Computed values

DFT (LDA) predicts that the (110) orthorhombic La$_3$InGe surface (space group Fmmm) (11.6 Å thin film) (remark: doubtful: it includes the strain energy of another functional's geometry) has a specific surface energy of 1.2 J/m2.

WC predicts that the (100) tetragonal MgCd$_4$S$_3$Te$_2$ surface (space group I-4m2) (8.6 Å thin film) (remark: doubtful: it includes the strain energy of another functional's geometry) has a specific surface energy of 0.3 J/m2.

SG4 predicts that the (101) tetragonal Ta$_5$W$_4$Pd surface (space group P4/mmm) (12.7 Å thin film) (remark: doubtful: it includes the strain energy of another functional's geometry) has a specific surface energy of 3.5 J/m2.

DFT (PBEsol) gives the (0001) surface of MgGa2 (space group P63/mmc) (6.8 Å film) (remark: doubtful: the cells may differ in a second way, such as a distortion that only some of them made, so their differences needn't come from the stated change) a specific surface energy of 1.3 J/m2.

DFT (PBEsol) gives the (110) surface of RuCoGa2 (space group Fm-3m) (10.3 Å film) a specific surface energy of 1.9 J/m2.

HSE12 gives the (110) surface of Sr2Ca (space group I4/mmm) (14.5 Å film) (remark: doubtful: it includes the strain energy of another functional's geometry) a specific surface energy of 0.4 J/m2.

DFT (r2SCAN) gives the (100) orthorhombic In$_4$GeS$_3$ surface (space group Pmmn) (5.5 Å thin film) a specific surface energy of 0.3 J/m2.

DFT (r2SCAN) gives the (110) tetragonal ScHf$_4$Rh$_5$ surface (space group P4/mmm) (9.2 Å thin film) a specific surface energy of 1.6 J/m2.

BEEF-vdW gives the (100) surface of Ir8Cu (space group I4/mmm) (8.1 Å film) (remark: doubtful: it includes the strain energy of another functional's geometry) a specific surface energy of 2.8 J/m2.

SG4 gives the (10-11) rhombohedral V$_7$W$_6$ surface (space group R-3m) (4.2 Å thin film) (remark: doubtful: it includes the strain energy of another functional's geometry) a specific surface energy of 3.4 J/m2.

DFT (r2SCAN) gives the (100) tetragonal HfPdCuSi$_2$ surface (space group I-4m2) (7.5 Å thin film) a specific surface energy of 2.0 J/m2.

hybrid DFT (HSE06) predicts that the (10-10) surface of TiTaAl (space group P63/mmc) (11.8 Å film) (remark: doubtful: it includes the strain energy of another functional's geometry) has a specific surface energy of 2.7 J/m2.

DFT (PBEsol) predicts that the (010) monoclinic Hf$_3$Ti$_2$TaN$_6$ surface (space group C2/m) (14.0 Å thin film) has a specific surface energy of 2.8 J/m2.

DFT (r2SCAN) gives the (100) surface of Cd3Hg2S4Se (space group I-4m2) (6.3 Å film) a specific surface energy of 0.4 J/m2.

DFT (PBEsol) predicts that the (010) surface of CdZn2Se3 (space group Cc) (6.1 Å film) has a specific surface energy of 0.4 J/m2.

DFT (PBEsol) gives the (10-10) hexagonal Ti$_3$Ir$_2$NiGa$_3$ surface (space group P-62m) (6.1 Å thin film) a specific surface energy of 2.6 J/m2.

PET-OMAD-S (machine-learned potential) predicts that the (10-10) hexagonal LaCuGa surface (space group P-62m) (12.2 Å thin film) has a specific surface energy of 1.0 J/m2.

DFT (PBEsol) gives the (101) surface of Fe6Co (space group I4/mmm) (8.3 Å film) a specific surface energy of 3.1 J/m2.

DFT (r2SCAN) predicts that the (110) tetragonal Ba$_4$MgIn surface (space group P4/mmm) (12.0 Å thin film) has a specific surface energy of 0.4 J/m2.

DFT (r2SCAN) gives the (11-20) rhombohedral BeZn$_3$Se$_4$ surface (space group R3m) (7.8 Å thin film) a specific surface energy of 0.4 J/m2.

DFT (r2SCAN) gives the (11-20) surface of Y3Se2 (space group R-3m) (3.9 Å film) a specific surface energy of 1.0 J/m2.

optPBE-vdW predicts that the (100) tetragonal PdAuAgIn surface (space group I-4m2) (10.4 Å thin film) (remark: doubtful: it includes the strain energy of another functional's geometry) has a specific surface energy of 0.9 J/m2.

DFT (PBEsol) gives the (010) monoclinic TlInTiF$_6$ surface (space group Cm) (9.1 Å thin film) a specific surface energy of 0.1 J/m2.

r²SCAN+D3(BJ)-ATM+SOC predicts that the (110) surface of SrLa2Ag (space group P4mm) (5.3 Å film) has a specific surface energy of 0.7 J/m2.

OFR2 gives the (10-10) hexagonal Rh$_3$Sn surface (space group P6$_3$/mmc) (14.5 Å thin film) (remark: doubtful: it includes the strain energy of another functional's geometry) a specific surface energy of 1.5 J/m2.

hybrid DFT (HSE06) predicts that the (100) surface of Sc2MnRh3 (space group Cmmm) (4.4 Å film) (remark: doubtful: it includes the strain energy of another functional's geometry) has a specific surface energy of 1.8 J/m2.

DFT (r2SCAN) predicts that the (100) surface of tetragonal CsAuBr3 perovskite (space group I4/mmm) (7.6 Å film) has a specific surface energy of 0.1 J/m2.

MACE-MPA-0 (machine-learned potential) predicts that the (100) tetragonal TaNb$_2$CrN$_2$ surface (space group P4/nmm) (9.2 Å thin film) has a specific surface energy of 2.2 J/m2.

PET-OMat-S (machine-learned potential) predicts that the (10-10) trigonal NiCu$_5$ surface (space group P-3m1) (8.7 Å thin film) has a specific surface energy of 1.8 J/m2.

optPBE-vdW predicts that the (100) tetragonal Nb$_6$MoCr surface (space group I4/mmm) (11.3 Å thin film) (remark: doubtful: it includes the strain energy of another functional's geometry) has a specific surface energy of 2.3 J/m2.

DFT (PBEsol) predicts that the (100) orthorhombic NbRh surface (space group Pmma) (6.8 Å thin film) has a specific surface energy of 2.5 J/m2.

DFT (PBEsol) predicts that the (101) tetragonal NiAlNO surface (space group P4/nmm) (6.3 Å thin film) has a specific surface energy of 0.7 J/m2.